{"compound": "α-Al2O3", "space_group": "R-3c", "system": "Ca on Al's site next to Cl on O's site, in its lowest form at each charge", "method": "DD-r2SCAN", "remark": "not checked against measurements", "relaxation volume of the defect with charge +1, electron chemical potential at the VBM [Å^3]": 22.6, "relaxation volume at charge +1, Fermi level at the bottom of the conduction band [Å^3]": 30.6}